As vacancy with extra N near the As-terminated GaAs(001)/Al2O3 interface, depth 0.7 Å in the GaAs, upper As-terminated (001) face against Al2O3, interface 1; HSE06 (remark: one site in one model; the defect moves or rebonds away from this site; includes a wider rearrangement of the stack; not checked against measurements); dissociation energy for release of a free N atom, defect charge q = +1 in both initial and final states 6.69 eV; dissociation energy for release of a free N atom, defect charge q = 0 in both initial and final states 6.78 eV; E_bind(N) (relative to the isolated atom, εF at the VBM of GaAs, positive if exothermic) 6.78 eV
V_O + N near the interface of m-HfO2(001) on amorphous SiO2, distance from interface 1 into the amorphous SiO2: 0.6 Å; r2SCAN (remark: one site in one model; includes a wider rearrangement of the stack; not checked against measurements); binding energy (positive if bound) relative to a free N atom (Fermi level at the VBM of monoclinic HfO2) 2.00 eV